First-principles data

- sapphire (alumina), Ga_Al–Y_Al pair, charge 0, atom: Y with 6 O at 2.07 to 2.28 Å, part of the defect: r2SCAN meta-GGA ground-state q_Bader(Y) 2.18 e
- one Y atom on suspended single-layer 1T-HfSe₂ with a closest-spaced pair of V_Se, one per face, in its adsorbed configuration: r²SCAN+rVV10 QTAIM charge of Y 1.26 e, closest Y–Se distance 2.70 angstrom, closest Y–Hf distance 3.09 angstrom
- Y atom occupying an W site in amorphous W₆₄B₂₀N₁₆, sample mean, one value per site: r2SCAN meta-GGA (remark: a learned potential made the glass) QTAIM charge of Y 1.55 e, volume of the Bader basin of Y 12.4 Å3, magnetic moment per Y atom 0 μ_B, separation of the yttrium atom from its closest neighbor 2.25 angstrom